Computed values

reduced-density amorphous InGaZnO₄ (ρ = 5.53 g cm⁻³), O atom (bonded to 2 Ga and 1 Zn; 3.93 Å from the defect) at interstitial H (charge +1; as a hydroxyl; nearest metals Ga at 2.3 Å, Ga at 2.3 Å, Zn at 2.5 Å, In at 2.9 Å and In at 3.0 Å) by r2SCAN (remark: such values missed their lab check; a learned potential made the glass; includes a lasting rearrangement of the glass) → quadrupole coupling C_Q of ¹⁷O 4.60 MHz, field-gradient asymmetry η 0.74